First-principles data

With HSE, we obtain for tetragonal LiBSe2 [I-42d] a magnetization M of 0.00 Bohr magnetons per atom.
Calculations on orthorhombic Ni2Cu5O8 [Immm] with a learned potential, which relaxed it where DFT didn't yield a volume after relaxation with a machine-learning potential only of 11.85 A^3/atom, a formation energy after relaxation with a machine-learned potential only of -0.729 eV/atom and a ML-predicted energy above hull at the ML-relaxed geometry of 126 meV atom⁻¹.
With r²SCAN, we obtain for monoclinic CoNiNaF6 [Pc] a heat of formation of -2.38 eV/atom.
Calculations on orthorhombic Au2O3 [Fdd2] with GGA-PBE yield a density ρ of 10.54 g cm⁻³ and a crystal binding energy relative to isolated atoms of 3.16 eV/atom. As measured, Au2O3 (Fdd2) has a density of 10.61 g/cm³.
With r²SCAN, we obtain for rhombohedral InRbH [R-3m] a density ρ of 3.88 g cm⁻³, a decomposition energy (negative if stable) of -13 meV atom⁻¹, a crystal binding energy relative to isolated atoms of 2.09 eV/atom and a DOS at EF of 0.02 per eV per atom.
Calculations on rhombohedral Cr2Lu3Cs5S10 [R-3m] with r2SCAN+rVV10 yield a density ρ of 5.28 g cm⁻³, a decomposition energy (negative if stable) of 24 meV atom⁻¹ and a crystal binding energy relative to isolated atoms of 4.54 eV/atom.
With r²SCAN, we obtain for Ho3RhAu2Cd3 [P-62m] a mean atomic volume of 21.6 A^3/atom.
Calculations on ZrRhSn [Pnma] with r²SCAN yield a density ρ of 8.95 g cm⁻³, a decomposition energy (negative if stable) of 83 meV atom⁻¹, a crystal binding energy relative to isolated atoms of 5.55 eV/atom and a DOS at EF of 0.55 per eV per atom.
With r2SCAN+U fit to orders, we obtain for AgNiF3 [R-3c] a width of the magnon spectrum from mapping the energies of magnetic orders onto a spin model of 51 meV, a Weiss temperature θ from a fit to spin-configuration energies of -208 K, a spin-wave velocity vsw from exchange constants fitted to different magnetic orders of 17.9 km s⁻¹ and a MFA antiferromagnetic transition temperature T_N by energy-mapping analysis of 199 K.
With r2SCAN+U, we obtain for monoclinic MoTaMn2O6 [P21/c] a largest site-resolved magnetic moment of 4.18 μB, a μ_0M_s of 0.72 T and a ferromagnetic stabilization energy relative to the lowest competing magnetic order of -56 meV per magnetic atom.
Calculations on LaPd2Bi2 [P4/nmm] with r²SCAN yield a heat of formation of -0.71 eV/atom.
Calculations on orthorhombic Fe3Ba4O7 [Imm2] with r2SCAN+U yield a heat of formation of -2.29 eV/atom.